Task: estimate the GGA-PBE result for CuCo<sub>2</sub>Cr in R-3m, #166.
Answer: magnetization M 0.14 μB per atom

Task: estimate the GGA-PBE result for FeGeSi in Ima2 (+3.6% shear strain between [001] and [100]).
Answer: calculated bandgap energy 0.00 eV

Q: What does GGA-PBE give for ordered Ga<sub>0.5</sub>Al<sub>0.5</sub>P in P3m1, #156 (-0.8% uniaxial strain along [0001])?
A: The effective mass of electrons is 0.16 m_e.

Task: estimate the GGA-PBEsol result for TiSnN<sub>2</sub> in R-3m, #166 (at 10 GPa).
Answer: volume 11.4 A^3/atom